Calculated properties

compound & system & method & remark & result \\
\hline
bimolecular gas-phase exchange VOCl$_{3}$ + Zn(C$_{2}$H$_{5}$)$_{2}$ → VO(C$_{2}$H$_{5}$)Cl$_{2}$ + Zn(C$_{2}$H$_{5}$)Cl & - & PW6B95-D3(BJ)//ωB97X-D3(BJ) & not checked against measurements & enthalpy change from reactants to products at 298 K -60.8 kJ mol⁻¹ \\
gas-phase reaction AlH2(dmap) → AlH2(CH3N(CH2)CH3) + CH3CHO & dmap: 1-dimethylamino-2-propoxide & CCSD(T)//PBE0-D3(BJ) & not checked against measurements & molar enthalpy of reaction at 298 K 255.3 kJ mol⁻¹ \\
gas-phase reaction AlHMe2 + HF → AlMe2F + H2 & - & r2SCAN-D4//PBE0-D3(BJ) & - & reaction enthalpy change, ΔH$_{rxn}$ (298 K) -190.2 kJ mol⁻¹ \\
homogeneous gas reaction TaI$_{5}$ + SiCl$_{2}$ → Ta(SiCl$_{2}$I)I$_{4}$ (bond insertion) & - & ωB97M-V//ωB97X-D3(BJ) & this method missed its lab check on transition metals' reaction enthalpies; the bond is only partly broken in the product & enthalpy change from reactants to products at 298 K -126.0 kJ mol⁻¹; free enthalpy of reaction Δ$_{r}$G at 100 °C and 1 bar -57.4 kJ mol⁻¹; free enthalpy of reaction Δ$_{r}$G at 200 °C and 1 bar -38.2 kJ mol⁻¹; free enthalpy of reaction Δ$_{r}$G at 300 °C and 1 bar -19.1 kJ mol⁻¹; free enthalpy of reaction Δ$_{r}$G at 400 °C and 1 bar -0.1 kJ mol⁻¹ \\
gas-phase reaction HMe-amd → CH3NCCH2 + CH3NH2 & HMe-amd: N,N'-dimethylacetamidine & rev-vdW-DF2//PBE0-D3(BJ) & not checked against measurements & molar enthalpy of reaction at 298 K 143.5 kJ mol⁻¹ \\
gas-phase reaction SnCl3(NEtMe) → SnHCl3 + MeN=CHMe & - & CCSD(T)//PBE0-D3(BJ) & not checked against measurements & reaction enthalpy change, ΔH$_{rxn}$ (298 K) 84.7 kJ mol⁻¹ \\
the gas-phase reaction CH3C(O)NCH2 → CH2CO + CH2NH & - & CCSD(T)//PBE0-D3(BJ) & not checked against measurements & molar enthalpy of reaction at 298 K 119.1 kJ mol⁻¹ \\
gas-phase reaction CH3C(O)OH + Si(OCH3)(OSiH3)3 → CH3OH + Si(OSiH3)3(OC(O)(CH3)) & second reactant: a molecular model of a methoxy group; surface modeled: silica & PW6B95-D3(BJ)//ωB97X-D3(BJ) & not checked against measurements & enthalpy change from reactants to products at 298 K 0.4 kJ mol⁻¹ \\
gas-phase reaction MoI4 → MoI3 + I & - & rev-vdW-DF2//PBE0-D3(BJ) & not checked against measurements & molar enthalpy of reaction at 298 K 251.4 kJ mol⁻¹ \\
gas-phase reaction Hf(N(CH3)2)4 → Hf(CH3NCH2)(N(CH3)2)2 + HN(CH3)2 & - & RPBE//PBE0-D3(BJ) & not checked against measurements & molar enthalpy of reaction at 298 K 198.4 kJ mol⁻¹ \\
gas-phase formation of Mo(SiH$_{3}$)Cl$_{4}$ and HCl from MoCl$_{5}$ and SiH$_{4}$ by silylation & - & CCSD(T)//ωB97X-D3(BJ) & not checked against measurements & enthalpy change from reactants to products at 298 K 29.6 kJ mol⁻¹ \\
the gas-phase abstraction HfCl4 + SiCl3 → HfCl3 + SiCl4 & - & r2SCAN-D4//ωB97X-D3(BJ) & the same calculation in ωB97M-V missed its lab check on transition metals' reaction enthalpies; strong spin-orbit coupling is left out & enthalpy change from reactants to products at 298 K 54.5 kJ mol⁻¹ \\
gas-phase reaction Al(C2H5)Cl2 → AlHCl2 + C2H4 & - & PBE0-D3(BJ) & the same calculation in ωB97M-V missed its lab check & molar enthalpy of reaction at 298 K 144.6 kJ mol⁻¹; entropy change of the reaction at 298 K and 1 bar 140 J/(mol K) \\
GaF$_{2}$ + SiH$_{3}$F abstraction channel of the gas-phase GaF$_{3}$ + SiH$_{3}$ reaction & - & CCSD(T)//ωB97X-D3(BJ) & - & enthalpy change from reactants to products at 298 K -106.7 kJ mol⁻¹ \\
gas-phase formation of SiH$_{3}$SiF$_{3}$ and HF from SiF$_{4}$ and SiH$_{4}$ by silylation & - & PW6B95-D3(BJ)//ωB97X-D3(BJ) & not checked against measurements & enthalpy change from reactants to products at 298 K 151.3 kJ mol⁻¹ \\
the gas-phase oxygen transfer MoCl4 + N2O → MoOCl4 + N2 & - & PBE0-D3(BJ)//ωB97X-D3(BJ) & the same calculation in ωB97M-V missed its lab check on transition metals' reaction enthalpies & enthalpy change from reactants to products at 298 K -231.5 kJ mol⁻¹ \\